Calculated properties

Task: estimate the LAK result for wurtzite Si₀.₅Ge₀.₅ in #186 (+2.4% biaxial strain in the (11-20) plane).
Answer: volume 22.9 Å³ per atom

Q: What does PBEsol give for ordered Mg₀.₅Zn₀.₅O in #156 (P3m1 order with 17% unlike pairs)?
A: The volume is 11.9 Å³ per atom.

Task: estimate the PBE result for InAlN2 in P3m1.
Answer: volume 13.2 Å³ per atom

Task: estimate the PET-OMat-S (machine-learned potential) result for Ag₃Cu₃Sn₂ in #38.
Answer: volume 17.2 Å³ per atom

Task: estimate the EAM (force field) result for CoCuAl2 in R3m (+2% biaxial strain in the (10-10) plane).
Answer: volume 14.3 Å³ per atom

Task: estimate the GFN1-xTB (tight binding) result for B₄NPAs₂ in #111.
Answer: volume 10.9 Å³ per atom

Q: What does PBE give for Mn4Co4Si3Ge in Pm?
A: The volume is 12.2 Å³ per atom.

Task: estimate the r2SCAN result for RbCdI₃ in #186.
Answer: volume 42.8 Å³ per atom

Task: estimate the PET-OMat-S+D3(BJ) (machine-learned potential) result for AlAsS2Se2 in P-4.
Answer: volume 26.0 Å³ per atom

Q: What does PET-MAD-S 1.6 (machine-learned potential) give for HfTi₂NbN₄ in #99 (-0.75% biaxial strain in the (100) plane)?
A: The volume is 10.4 Å³ per atom.

Task: estimate the PW91 result for Sr4GeSeTe4 in R3m.
Answer: volume 34.4 Å³ per atom

Q: What does MACE-MPA-0 (machine-learned potential) give for NbW₃C₄ in #44?
A: The volume is 10.6 Å³ per atom.

Q: What does CHGNet 0.3.0 (machine-learned potential) give for GaAl4P3As2 in Imm2 (+3% biaxial strain in the (001) plane)?
A: The volume is 22.0 Å³ per atom.

Q: What does PBE give for WRe in #65?
A: The volume is 15.6 Å³ per atom.

Q: What does PET-MAD-S 1.6 (machine-learned potential) give for ordered Hf₀.₄Ti₀.₆N in #139 (+0.75% uniaxial strain along [100])?
A: The volume is 10.5 Å³ per atom.

Task: estimate the PBEsol result for IrV₂RuO₆ in #146.
Answer: volume 10.0 Å³ per atom